When the B_Si defect in β-Si3N4 (neutral, 1 unpaired electron, 1e20 defects/cm³, averaged over directions) is calculated with PBEsol (partly with r2SCAN force constants) + T-matrix and Boltzmann transport (remark: the same calculation in r2SCAN missed its lab check; leaves out scattering by the defect's spin or reorientation; this method makes the pure crystal's conductivity far too high; sensitive to a small gap between the defect's levels), the added thermal resistivity at 300 K is 2.2 m K/kW. When P on In's site in ZnInGaO4 (R3m) (ordered model, charge +2, no free-carrier scattering, 1e20 defects/cm³, averaged over directions) is calculated with HSE06 (partly with r2SCAN force constants) + T-matrix and Boltzmann transport (remark: the same calculation in r2SCAN missed its lab check on dopants that give free carriers; the defect's scattering is probably a little low; the real, disordered material conducts heat much less well; probably a little high, from the phonon mesh), the added thermal resistivity at 300 K is 13 m K/kW.